Task: estimate the DFT (r2SCAN) result for the (010) surface of CaAg2GeF8 (space group Cmmm) (film 3.8 angstroms in thickness).
Answer: valence band maximum below the vacuum level 6.6 eV

Q: What does MACE-MPA-0+D3(BJ) (machine-learned potential) give for Cu2TlAlS4 (space group I-4)?
A: The isotropic shear modulus μ (Hill approximation) is 23.16 GPa, the E_VRH is 63.10 GPa, the elastic tensor component C11 is 92.77 GPa, the elastic tensor component C12 is 65.25 GPa, the elastic tensor component C13 is 68.34 GPa and the elastic tensor component C33 is 97.06 GPa.

Task: estimate the PET-MAD-S 1.6 (machine-learned potential) result for the (001) surface of ThPo2Br2 (space group C2/m) (film 13.5 angstroms in thickness).
Answer: surface energy per unit area 0.1 J/m2

Task: estimate the DFT (r2SCAN) result for a Cr-on-Fe substitution (Cr_Fe) in FePt2Zn (space group P4/mmm) (site fraction 1/8).
Answer: substitution energy E_sub 0.3 eV

Task: estimate the rigid-ion Morse (force field) result for SrMgO2 (space group P3_121).
Answer: elastic tensor component C44 20.72 GPa, ω_max(Γ) of the simulation cell 665.0 cm^-1, Poisson's ratio νH in the Hill approximation 0.377, aggregate compressional wave velocity VP 5.298 km s⁻¹, polycrystalline transverse sound velocity 2.357 km s⁻¹ and Debye temperature derived from elastic moduli 315.8 K

Task: estimate the MACE-MPA-0 (machine-learned potential) result for Mn4Ga4Al3In (space group Imm2).
Answer: polycrystalline transverse sound velocity 3.043 km s⁻¹ and Debye temperature derived from elastic moduli 389.8 K

Task: estimate the hybrid DFT (HSE06) result for an In-on-Sn substitution (In_Sn) in La3RhAl3Sn2 (space group P31m) (site fraction 1/6).
Answer: electronic DOS in a window of about ±0.4 eV centered on the Fermi energy 0.321 states/eV per atom

Task: estimate the MACE-MPA-0 (machine-learned potential) result for a Ta-on-Ti substitution (Ta_Ti) in tetragonal Zn2TiO4 (site fraction 1/4).
Answer: substitution energy E_sub 0.7 eV

Q: What does r²SCAN+rVV10 give for a neutral Ir-site vacancy (V_Ir) (5-fold site) in Zr2Ir3PtSi4 (space group P-4m2) (pure-element reservoirs, 40-atom supercell) (remark: doubtful: it includes the strain energy of another functional's geometry)?
A: The E_f is 2.8 eV.

Task: estimate the mBEEF result for neutral Cu in an interstitial position (Cu_i) in Ca6FeN5 (space group P6_3/mcm) (pure-element reservoirs, 24-atom supercell) (remark: doubtful: it includes the strain energy of another functional's geometry).
Answer: E_f 1.6 eV

Q: What does DFT-PBEsol give for Mn2PtNi9 (space group Cmmm)?
A: The electronic DOS in a window of about ±0.4 eV centered on the Fermi energy is 1.343 states/eV per atom, the near-EF spin polarization is -12.93 % and the maximum site-projected spin moment is 3.129 μ_B.

Q: What does HSE12s give for a Zn-on-Sn substitution (Zn_Sn) in Y5Sn3 (space group P6_3/mcm) (site fraction 1/12)?
A: The electronic DOS in a window of about ±0.4 eV centered on the Fermi energy is 0.524 states/eV per atom.

Q: What does DFT (LDA) give for a Cr-on-Mo substitution (Cr_Mo) (site 2 of 2) in VMo2TaS8 (space group Pmm2) (site fraction 1/4) (remark: doubtful: it includes the strain energy of another functional's geometry)?
A: The substitution energy E_sub is 0.9 eV.

Q: What does r²SCAN+D3(BJ)+SOC give for K4Y2Sb2Se7I (space group Cm) (close pair) (remark: doubtful: it includes the strain energy of another functional's geometry)?
A: The pair interaction energy E_int (negative values indicate attraction) is -0.366 eV.

Q: What does hybrid DFT (HSE06) give for a neutral Se-site vacancy (V_Se) (site 2 of 3) in Cd5SSe3Te (space group Cm) (supercell of 30 atoms)?
A: The calculated max. energy gap near EF is 1.108 eV and the calculated highest occupied to lowest unoccupied eigenvalue gap is 1.108 eV.

Q: What does SG4 give for a thin (110)-oriented layer of MgRuGa (t ≈ 14 Å, outermost Ga atoms replaced with In)?
A: The electronic DOS in a window of about ±0.2 eV centered on the Fermi energy is 0.648 states/eV per atom.

Q: What does DFT (r2SCAN) give for a Ti-on-Ga substitution (Ti_Ga) in NiGa2O4 (space group I4_1/amd) (site fraction 1/8)?
A: The electronic DOS in a window of about ±0.4 eV centered on the Fermi energy is 0.389 states/eV per atom, the near-EF spin polarization is -99.99 %, the total magnetic moment per cell is 7 μ_B and the maximum site-projected spin moment is 1.558 μ_B.

Task: estimate the MACE-MPA-0 (machine-learned potential) result for ZnInSn (space group F-43m).
Answer: mean atomic volume 25 Å3/atom

Q: What does DFT-PBEsol give for a Lu-on-Sc substitution (Lu_Sc) in ScIrRh6 (space group Fm-3m) (site fraction 1/4)?
A: The substitution energy E_sub is 0.6 eV.

Task: estimate the DFT (r2SCAN) result for PdAgTl2Cl6 (space group Fm-3m).
Answer: electronic DOS in a window of about ±0.4 eV centered on the Fermi energy 0.253 states/eV per atom

Q: What does PBEsol+DMFT give for VMoNi8 (space group P4/m)?
A: The largest screened d-shell local moment in the paramagnetic phase is 0.211 μ_B, the max. instantaneous d moment is 1.903 μ_B and the mass enhancement m*/m is 1.502.

Task: estimate the hybrid DFT (HSE06) result for a neutral Nb interstitial in Nb4InSiC2 (space group P-6m2) (32-atom cell, from the pure elements) (remark: doubtful: it includes the strain energy of another functional's geometry).
Answer: E_f 1.5 eV

Q: What does DFT-PBEsol give for V substituting for Si in Nb5Si3 (space group P63/mcm) (1 in 12) (remark: doubtful: the cell may not be fully relaxed)?
A: The electronic DOS in a window of about ±0.4 eV centered on the Fermi energy is 0.753 states/eV per atom.

Task: estimate the r²SCAN+D4+SOC result for the (100) surface of In3P2As (space group Pmn2_1) (film 10.5 angstroms in thickness) (remark: doubtful: it includes the strain energy of another functional's geometry).
Answer: surface energy per unit area 0.8 J/m2

Q: What does hybrid DFT (HSE06) give for C substituting for O (site 5 of 5) in Y2GeO5 (space group C2/c) (1 in 20)?
A: The substitution energy E_sub is 8.4 eV.

Task: estimate the hybrid DFT (HSE06) result for the (11-20) surface of Rb3OI (space group P6_3/mmc) (film 7.7 angstroms in thickness).
Answer: calculated Eg (direct) 1.932 eV

Task: estimate the OFR2 result for AuAgIn4 (space group P4/mmm) (remark: doubtful: it includes the strain energy of another functional's geometry).
Answer: enthalpy of formation -0.2 eV/atom

Q: What does hybrid DFT (HSE06) give for the (010) surface of Sc2Te3 (space group P21/m) (10.1 Å film)?
A: The surface energy per unit area is 0.6 J/m2.

Q: What does DFT-PBEsol give for TiCo4Ge6 (space group I-42m)?
A: The electronic DOS in a window of about ±0.4 eV centered on the Fermi energy is 0.607 states/eV per atom, the isotropic shear modulus μ (Hill approximation) is 65.25 GPa, the E_VRH is 172.0 GPa, the elastic tensor component C11 is 261.9 GPa, the elastic tensor component C12 is 89.10 GPa and the elastic tensor component C13 is 112.3 GPa.

Q: What does DFT (r2SCAN) give for the (100) surface of In3GaAl2N6 (space group C2) (film 5.0 angstroms in thickness)?
A: The valence band maximum below the vacuum level is 5.2 eV.

Task: estimate the vdW-DF3-opt1 result for LaY2Ni4Zn2 (space group C2/m).
Answer: electronic DOS in a window of about ±0.2 eV centered on the Fermi energy 0.733 states/eV per atom

Task: estimate the r²SCAN+D3(BJ) result for As substituting for Te (site 3 of 3) in Hf2Nb2S5Te3 (space group Pm) (1 in 6).
Answer: substitution energy E_sub 0.5 eV